Simulation summary

K2OsO2Cl4 (I4/mmm), (101) surface, 10.8 Å film | HISS (remark: doubtful: the cells may differ in a second way, such as a distortion that only some of them made, so their differences needn't come from the stated change) | calculated band gap 4.18 eV
ZnAl$_{2}$SiAs$_{4}$ (I$\bar{4}$2m) | SevenNet-0+D3(BJ) (machine-learned potential) | elastic constant C44 34.07 GPa | Poisson's ratio (Hill average) 0.333 | longitudinal speed of sound in a polycrystal 5.011 km/s | transverse speed of sound in a polycrystal 2.509 km/s | elastic Debye temperature 297.9 K
(11$\bar{2}$0)-oriented Nb$_{3}$TiC$_{2}$Ge$_{2}$ surface (P3m1), d$_{slab}$ = 6.3 Å | HSE12s | density of states within about 0.2 eV of the Fermi level 0.337 states/eV per atom
W$_{2}$Pt$_{4}$Ni$_{3}$, film, in (100) orientation,, ≈8-Å-thick layer with the outermost Ni substituted by Pd, indices in the ordered crystal's lattice basis | DFT (PBEsol) | density of states within about 0.2 eV of the Fermi level 0.864 states/eV per atom
HfFeGe (P4/nmm), neutral Ge vacancy, supercell of 24 atoms | hybrid DFT (HSE06) | density of states within about 0.4 eV of the Fermi level 0.373 states/eV per atom | spin polarisation near the Fermi level -26.24 % | net spin moment of the cell 19.33 μB | largest spin moment on one atom 2.900 μB
MgSnO$_{3}$ (Cmcm) | hybrid DFT (HSE06) | density 5.882 g/cm³ | mean distance to the nearest neighbour 2.054 Å | lattice constant a 2.993 Å | lattice constant b 9.768 Å | lattice constant c 7.378 Å | mean distance from Sn to its 6 nearest neighbours 2.067 Å
(100)-oriented YAuCuSi$_{2}$ surface (I$\bar{4}$m2), d$_{slab}$ = 8.1 Å | PET-OMAD-S (machine-learned potential) | surface energy 1.44 J/m²
SnGeO3 (P21/c), sheet, 2 layers | r2SCAN+rVV10 | ionization energy 6.11 eV